DFT results

compound & space group & case & method & remark & result & lab value \\
\hline
lutetium ruthenium phosphide (Lu2RuP) & Amm2 & - & HSE06 hybrid DFT & - & atomic volume 20 Å³/atom & - \\
Ta2Se & P4/nmm & - & WC & - & electronic density of states near the Fermi level (within about 0.2 eV) 0.685 states/eV per atom & - \\
Mo1 S2 Se6 W3 & P3m1 & -0.75% biaxial strain in the (0001) plane & HISS & - & calculated minimum direct band gap 1.187 eV & - \\
lead indium oxide (Pb3InO) & Pm-3m & - & r2SCAN meta-GGA & - & calculated bandgap 0.0 eV & - \\
Ge2 Sn1 & I-4m2 & - & DFT-LDA & - & electronic density of states near the Fermi level (within about 0.2 eV) 0.078 states/eV per atom & - \\
gold gallium telluride (AuGaTe2) & I-42d & - & PBEsol+SOC & - & atomic volume 29 Å³/atom & - \\
Al2 Si1 Te1 & I-42d & - & HSE06 hybrid DFT & - & calculated bandgap 1.6 eV & - \\
C2BiO3 & C2/m & -0.8% biaxial strain in the (100) plane & GW (G0W0@r²SCAN) & - & calculated minimum direct band gap 4.398 eV & - \\
Ag3CuCl4 & I-42m & +2.4% biaxial strain in the (100) plane & HSE06 hybrid DFT & - & calculated minimum direct band gap 2.137 eV; strain energy E_s 1.304 meV per atom; mean in-plane stress (negative in compression) 0.341 GPa & - \\
sulfate of potash (K2SO4) & I4/mmm & - & RPA@r²SCAN & - & ΔE_f -1.0 eV per atom & K2SO4 (orthorhombic, Pnma): formation enthalpy = -1438 kJ/mol, or -2.129 eV/atom \\
C2 Mg1 N2 S2 & P21/c & - & DFT-LDA & doubtful & hole effective mass m_h* harmonically averaged over directions 2.275 m_0 & - \\
As2 Bi1 Ga4 P1 & I-4 & +1.6% biaxial strain in the (110) plane & r2SCAN meta-GGA & - & strain energy E_s 5.458 meV per atom; mean in-plane stress (negative in compression) 2.219 GPa & - \\